Computed values

When an antimony-on-sulfur substitution (SbS) (next to 3 Hf) in HfSnS2Se2 (No. 156) (1 of 8 replaced) is calculated with LDA (remark: doubtful: it includes the strain energy of another functional's geometry), the substitution energy is 3.01 eV. We ran PBEsol on a strontium-on-yttrium substitution (SrY) in YNbO4 (No. 4) (1 of 4 replaced) and found that its substitution energy is 4.39 eV.